DFT results

hydrogen-passivated Si(100)-2×1 surface with a single H on every dimer atom, surface Si atom (bonded to H and 2 Si, and to Ge of the adsorbate; level with the adsorbate-free surface's top heavy atom) beside reacted GeCl4 (split into Cl3Ge (on Si) and Cl (on Si)), coverage 0.85 × 10¹⁴ cm⁻²; HSE06 ΔSCF on r²SCAN+rVV10 geometries (remark: its lab check passed, but had no case like this; other products may be lower); core-level Si 2p3/2 binding energy (from the vacuum level of the adsorbate-free surface, calibrated to one measured line): 104.46 eV; core-level Si 2p3/2 binding-energy shift (relative to the substrate's own line): 0.55 eV